Calculated properties

formula  symmetry  case  theory  highest kinetic energy reached by any atom except the primary knock-on atom after a recoil of 6.91 eV [eV]  highest kinetic energy reached by any atom except the primary knock-on atom after a recoil of 8.29 eV [eV]  highest kinetic energy reached by any atom except the primary knock-on atom after a recoil of 9.95 eV [eV]  highest kinetic energy reached by any atom except the primary knock-on atom after a recoil of 11.9 eV [eV]  highest kinetic energy reached by any atom except the primary knock-on atom after a recoil of 13.1 eV [eV]  highest kinetic energy reached by any atom except the primary knock-on atom after a recoil of 14.3 eV [eV]
cubic elemental silicon (Si)  Fd$\bar{3}$m, No. 227  Si PKA, [-0.6 1 -0.49] recoil in a 144-atom cell at 0 K, 4-fold Si coordination, launched 18° from the vector to a bonded neighbour, initial line of flight passing 0.7 Å from the Si atom 2.2 Å ahead  r2SCAN molecular dynamics  3.6  4.3  5.2  6.4  7.1  7.8